- TiAg2Al (space group Fm-3m): GGA-PBEsol ΔEf -0.1 eV/atom
- Fe3Pt12Al (space group P4/mmm): OFR2 (remark: not the ground state; doubtful: it includes the strain energy of another functional's geometry) ΔEf -0.3 eV/atom
- CaAuGa (space group Pnma): r²SCAN ΔEf -0.8 eV/atom
- Ir2RhCo4Ni (space group P4/mmm): MACE-MPA-0 (machine-learned potential) ΔEf 0.0 eV/atom
- Sr2LuNbO6 (space group C2/m): WC (remark: doubtful: it includes the strain energy of another functional's geometry) ΔEf -3.3 eV/atom
- Cd2Zn2Hg2S3Se3 (space group P1), ordered, space group P1, 50% unlike pairs: MACE-MPA-0 (machine-learned potential) ΔEf -0.5 eV/atom
- HfZr2Zn3 (space group I4/mmm), ordered, space group I4/mmm, 67% unlike pairs: optPBE-vdW (remark: doubtful: it includes the strain energy of another functional's geometry) ΔEf -0.3 eV/atom
- CaCoC (space group P4/nmm): MS-B86bl (remark: doubtful: it includes the strain energy of another functional's geometry) ΔEf -0.1 eV/atom
- SrCoNiP2 (space group F222), F222-ordered: MACE-MPA-0 (machine-learned potential) ΔEf -0.8 eV/atom
- C10H18Br2N4O2Sn (space group P-1): HSE06+D3(BJ) (remark: doubtful: it includes the strain energy of another functional's geometry) ΔEf -0.3 eV/atom
- InGa5AsSb5 (space group P3m1): PET-MAD-S 1.6 (machine-learned potential) ΔEf -0.3 eV/atom
- ordered Cd0.2Hg0.6Mg0.2Te (space group R3m): HSE (remark: doubtful: it includes the strain energy of another functional's geometry) ΔEf -0.5 eV/atom
- Y4SeTe5 (space group C2/m): r2SCAN-L (remark: doubtful: it includes the strain energy of another functional's geometry) ΔEf -1.6 eV/atom
- ordered GaTe0.25S0.75 (space group Pm), ordered, space group P1, 39% unlike pairs: r2SCAN+D3(BJ) (remark: doubtful: it includes the strain energy of another functional's geometry) ΔEf -0.7 eV/atom
- ordered SbScSe1.5Te1.5 (space group R3m): rev-vdW-DF2 ΔEf -0.9 eV/atom
- Rb2ZnS2 (space group Ibam): revTPSS (remark: doubtful: it includes the strain energy of another functional's geometry) ΔEf -1.1 eV/atom
- CsAgS3 (space group C2/c): DFT-LDA (remark: doubtful: it includes the strain energy of another functional's geometry) ΔEf -0.6 eV/atom
- Nb4CrMoB4 (space group P4/m): HSE ΔEf -0.7 eV/atom
- ZrNi7 (space group P-6m2): r²SCAN ΔEf -0.1 eV/atom
- K2SnCl4I2 (space group I4/mmm): r²SCAN ΔEf -1.5 eV/atom
- TlInMnSnI6 (space group R3): DFT-LDA ΔEf -0.9 eV/atom
- UPdAu4 (space group F-43m): GGA-PBEsol ΔEf 0.0 eV/atom
- RbAgC2 (space group P4/mmm): PET-MAD-S 1.6+D3(BJ) (machine-learned potential) ΔEf 0.3 eV/atom
- CaCdSn (space group P63/mmc): r²SCAN ΔEf -0.5 eV/atom
- Ba3ZnAlSn2 (space group Imm2): vdW-DF-cx (remark: doubtful: it includes the strain energy of another functional's geometry) ΔEf -0.6 eV/atom
- Sr4CaO5 (space group I4/m): DFT-LDA (remark: doubtful: it includes the strain energy of another functional's geometry) ΔEf -3.1 eV/atom
- PdPtIn3 (space group P2/m): r²SCAN ΔEf -0.6 eV/atom
- ZrGe2 (space group P6222): GGA-PBEsol ΔEf -0.6 eV/atom
- C10H8Br2I2Sb2Pt (space group P-1): PET-MAD-S 1.6 (machine-learned potential) (remark: doubtful: it includes the strain energy of another functional's geometry) ΔEf 0.0 eV/atom
- ordered Y3Sc0.5Ga0.5N4 (space group P2/m): revTPSS ΔEf -1.6 eV/atom
- TiRuRhIn (space group F-43m): RPA@r2SCAN ΔEf -0.6 eV/atom
- Ag2ZnSnS4 (space group Ama2): MACE-MPA-0 (machine-learned potential) ΔEf -0.4 eV/atom